DFT results

## a free-standing (111) film of 6 cation layers cut from polar orthorhombic (Pca21) HfO2, polar axis c, 1×2 cell, with 2 × (OH⁻ added on the positive face and H⁺ added on the negative face), doped with 1 Si for Hf per 90 Å² cell, dopants in the outermost cation layer at the polarization's positive face
r2SCAN on r2SCAN+rVV10 geometries results
remark: the same calculation in r2SCAN+rVV10 missed its lab check
Si segregation energy relative to the slab centre (negative if favourable): -1.715 eV per Si